Computed values

TASK on r2SCAN geometries gives GaP (F-43m) with Se on 6.25% of the P sites (1.5×10²¹ cm⁻³) (periodic array of neutral dopants, at the undoped r2SCAN lattice, no spin-orbit coupling) (remark: the same calculation in HSE06 missed its lab check; the sampled k-points may miss some valleys) a Fermi level position above the VBM of 2.684 eV, an electron Drude effective mass of 0.396 m₀ and a bare plasma energy of 2.32 eV.
TASK on r2SCAN geometries gives Te-doped BP (F-43m, 6.7×10²⁰ cm⁻³, 1.56% of P sites substituted) (periodic array of neutral dopants, at the undoped r2SCAN lattice, no spin-orbit coupling) (remark: the same calculation in HSE06 missed its lab check) a Fermi level position above the VBM of 1.640 eV, an electron Drude effective mass of 0.353 m₀ and a bare plasma energy of 1.62 eV.
DFT (r2SCAN) predicts that orthorhombic MgZnO2 (Pmc2₁) doped with In at 3.12% of the Zn sites, i.e. 6.6×10²⁰ In per cm³ (ordered alloy, periodic array of neutral dopants, at the undoped r2SCAN lattice, no spin-orbit coupling) (remark: the same calculation in HSE06 missed its lab check) has a Fermi level position above the VBM of 3.231 eV, a doping-induced increase in optical bandgap of 0.580 eV, an electron Drude effective mass of 0.456 m₀ and a bare plasma energy of 1.41 eV.
LAK on r2SCAN geometries gives GaN (P63mc) with Cl on 2.78% of the N sites (1.2×10²¹ cm⁻³) (periodic array of neutral dopants, at the undoped r2SCAN lattice, no spin-orbit coupling) (remark: the same calculation in HSE06 missed its lab check; the Fermi level is uncertain) a Fermi level position above the VBM of 4.357 eV and a doping-induced increase in optical bandgap of 1.949 eV.